Compound	Space group	Theory	Result
Al3Ga2Zn4	P3m1	DFT (r2SCAN)	real part of the dielectric function at 633 nm -54; imaginary part of the dielectric function at 633 nm 15
TcTa8	I4/mmm	DFT (r2SCAN)	maximum ρλ over the transport axes 10.5 ×10⁻¹⁶ Ω m²